compound	symmetry	case	method	remark	result
MgY2Au	P4/mmm	(110) surface, 12.9 Å film	HSE06	-	density of states within about 0.2 eV of the Fermi level 0.723 states/eV per atom
Fe2MnGeN	I4/mcm	-	LDA	not the ground state; doubtful: it includes the strain energy of another functional's geometry	energy of formation -0.4 eV per atom
alpha-SrCN2	-	As_N defect (site 1 of 2), 1-in-16 replacement	HSE06	-	lattice constant a 12.90 Å; lattice constant b 4.021 Å; lattice constant c 5.405 Å; mean distance from the doped site to its nearest neighbour 1.775 Å; change in volume per atom 4.508 %
Ga2AlSb3	Cmc21	(100) facet, 19.4 Å thick	HSE06	-	calculated smallest direct gap 1.419 eV
Cs2PuO2Cl4	C2/m	(001) facet, 5.9 Å thick	r²SCAN	-	net moment 0.2 μB per atom
Sc3HfCu2	P4mm	-	GGA-PBEsol	-	lowest optical phonon at the zone centre (negative if imaginary) 75.27 cm⁻¹
BaAl2O4	P6322	Sc substituting for Al, 1 in 12	r2SCAN+D3(BJ)-ATM	-	substitution energy 0.0 eV
Mg2Sc2Au3Zn	P-4m2	-	BEEF-vdW	-	density of states within about 0.4 eV of the Fermi level 0.520 states/eV per atom
MgCoGe	P4/nmm	(100) facet, 9.6 Å thick	r2SCAN+rVV10	-	density of states within about 0.2 eV of the Fermi level 0.821 states/eV per atom
TiBr2	C2/m	2D sheet, thickness 1 layer	CHGNet 0.3.0+D3(BJ) (machine-learned potential)	-	cleavage energy 0.4 J/m²
Ni2AuZn	Pmmn	-	GAM	doubtful: it includes the strain energy of another functional's geometry	energy of formation 0.0 eV per atom
Ba2Ag4Bi3Sb	C222	Pb_Bi defect (5-fold site), 1-in-9 replacement	HSE06	-	density of states within about 0.4 eV of the Fermi level 0.321 states/eV per atom
Tl5Br4I	C2/m	(100) facet, 20.3 Å thick	HSE06	-	electron affinity 2.7 eV
O1-NiO2	-	-	vdW-DF-C09	-	volume 9 Å³ per atom
Hf2CN	P4/nmm	(100) facet, 8.0 Å thick	r2SCAN+SOC	-	density of states within about 0.2 eV of the Fermi level 0.372 states/eV per atom
Cd2HgZn3S6	Pm	Cl_S defect (site 4 of 6), doped with 16.7% chlorine	r2SCAN+D3(BJ)	-	calculated widest gap near the Fermi level 0.915 eV; calculated gap between filled and empty levels 0.000 eV